First-principles data

HISS gives substitutional Sn on the Zn site (Sn$_\text{Zn}$) in sphalerite (ZnS) (spin state with total moment 1 μB for defect charge +1 and 0 μB for defect charge 0) (remark: such values missed their lab check) a relaxation energy (charge +1, from the geometry of charge 0) of 0.66 eV, a Huang Rhys factor (charge +1, from the geometry of charge 0) of 36, an effective phonon energy (charge +1, along the +1/0 configuration coordinate) of 17 meV, a relaxation energy (charge 0, from the geometry of charge +1) of 0.68 eV, a Huang Rhys factor (charge 0, from the geometry of charge +1) of 35 and an effective phonon energy (charge 0, along the +1/0 configuration coordinate) of 18 meV.

rev-vdW-DF2 predicts that tBuNH2 adsorbed on bare TiN(100) (not dissociated, surface concentration 0.86E14 cm-2) has a shortest bond from adsorbate N to surface Ti of 2.33 Å.